crystal & symmetry & theory & remark & ΔEf [eV per atom] & observed \\
\hline
MgGe2O5 & Cmcm, no. 63 & MACE-MPA-0 (machine-learned potential) & - & -2.04 & - \\
MgSn2Bi2 & Cmc2_1, no. 36 & MACE-MPA-0 (machine-learned potential) & - & -0.02 & - \\
MnPd2PtO6 & Cmmm, no. 65 & DFT (PBEsol) & - & -0.75 & - \\
Bi2TeSe2 & C2/m, no. 12 & DFT-LDA & doubtful: it includes the strain energy of another functional's geometry & -0.31 & Bi2TeSe2 (R-3m): formation enthalpy -128 kJ/mol \\
Ga5N2P2As & R3m & r2SCAN meta-GGA & - & -0.26 & - \\
Nb2RuN & P-6m2 & DFT (PBEsol) & - & -0.51 & - \\
CsRbThPbS4 & P2/m, no. 10 & HSE06 hybrid DFT & - & -1.54 & - \\
RbHgBiCl6 & P312, no. 149 & LAK & doubtful: it includes the strain energy of another functional's geometry & -1.31 & - \\
HfTa2VC2 & Pm, no. 6 & PET-OMAD-S (machine-learned potential) & - & -0.59 & - \\
IrPtSi & F-43m, no. 216 & DFT-LDA & - & -0.70 & - \\
RbLaIn2I6 & R3, no. 146 & r2SCAN+SOC & - & -1.37 & - \\
MgCrF6 & R-3, no. 148 & vdW-DF-cx & doubtful: it includes the strain energy of another functional's geometry & -2.99 & - \\
Sc2AgZn & Cmcm & r2SCAN meta-GGA & - & -0.35 & - \\
RbMgAsBr3Cl3 & P1, no. 1 & r2SCAN+SOC & - & -1.46 & - \\
Ga4P3As & Pmm2 & DFT (PBEsol) & - & -0.38 & - \\
CsYZnSe3 & Cmcm, no. 63 & r2SCAN+D3(BJ)-ATM+SOC & doubtful: it includes the strain energy of another functional's geometry & -1.67 & - \\
Ta2WZrC4 & Cmmm, no. 65 & r2SCAN meta-GGA & - & -0.64 & - \\
Bi2CrInO6 & R3, no. 146 & r2SCAN meta-GGA & - & -1.67 & - \\
CoPd3Ni4 & P4/mmm, no. 123 & MACE-MPA-0 (machine-learned potential) & - & 0.03 & - \\
TiCu2Al & P2/m, no. 10 & HSE06 hybrid DFT & doubtful: it includes the strain energy of another functional's geometry & -0.02 & - \\
TaMoRuPt & Pmmm, no. 47 & r2SCAN meta-GGA & - & -0.38 & - \\
YScCu & P4/nmm & DFT-LDA & doubtful: it includes the strain energy of another functional's geometry & -0.13 & - \\
K2LiInBr2Cl4 & P1, no. 1 & PBEsol+D3(BJ) & doubtful: it includes the strain energy of another functional's geometry & -1.67 & - \\
ordered Mg0.75Hg0.25O & Imm2, no. 44 & optPBE-vdW & - & -2.17 & - \\